Simulation summary

1. ordered Sn₀.₅Si₀.₅C in P6₃mc: LDA theoretical energy band gap 1.10 eV
2. In2GaAsSb2 in Imm2: PET-OMAD-S+D3(BJ) (machine-learned potential) volume per atom 29.2 A^3/atom
3. SnSO₅ in Pnma: SevenNet-0 (machine-learned potential) (remark: without LO-TO splitting) highest optical phonon frequency at Γ 1167 cm-1
4. Pt2MnGa in Fm-3m, on the lattice of Co2MnGa: GGA-PBEsol average nearest-neighbor distance 2.449 Å, average of the 8 shortest interatomic distances from the Pt site 2.449 Å
5. 21R-silicon carbide in R3m, +1.5% uniaxial strain along [0001], other dimensions held: PBE+D3(BJ) theoretical energy band gap 1.80 eV [expt.: unstrained SiC (21R, R3m): band gap = 2.86 eV (4.2 K, indirect, exciton gap (exciton binding energy not added))]
6. AlInCu in Amm2: GGA-PBE average DOS within approximately ±0.4 eV of the Fermi level 0.347 states/eV per atom
7. PtPdGeSi in Pm, +1% biaxial strain in the (010) plane: PET-OMAD-S (machine-learned potential) volume per atom 15.4 A^3/atom
8. Ta₃WO₈ in Pmmm, on the lattice of WV3O8: GGA-PBE theoretical energy band gap 0.00 eV
9. Mn2Fe3Ni5 in P2/m, +3% biaxial strain in the (001) plane: GGA-PBE distance from Ni to its farthest first-shell neighbor 2.701 Å, out-of-plane strain normal to (001) -2.576 %
10. GeSi₂N₄ in P2₁/m, +1% biaxial strain in the (010) plane, other dimensions held: HSE06@PBE theoretical energy band gap 5.01 eV
11. Co₂ErP in Pnma: GGA-PBE length of lattice vector a 6.823 Å, unit cell dimension b 6.320 Å, c 5.186 Å
12. GeSe, sheet: WC conduction band minimum below the vacuum level 3.45 eV
13. Fe₈Mo₃Ti in P3m1, -1.5% uniaxial strain along [0001], other dimensions held: EAM (force field) E(ε) − E(0) 3.002 meV per atom, uniaxial stress (tension positive) -4.896 GPa
14. InSc₂YN₄ in C2/m: GGA-PBEsol heat of formation -1.43 eV atom⁻¹
15. CuPt-ordered GaP₀.₅As₀.₅, +1.5% uniaxial strain along [11-20]: HSE06@PBE theoretical minimum direct band gap 1.380 eV [expt.: GaP0.5As0.5 (alloy, F-43m): smallest direct gap = 2.04 eV (polycrystal, 1e+17 carriers per cm³, 300 K, electroreflectance)]
16. TaNbCN in P3m1, -2.4% biaxial strain in the (0001) plane: GGA-PBE length of lattice vector a 3.189 Å, c 6.030 Å, mass density 9.379 g cm⁻³, average nearest-neighbor distance 2.039 Å, minimum distance from C to its nearest neighbors 2.042 Å, distance from C to its farthest first-shell neighbor 2.076 Å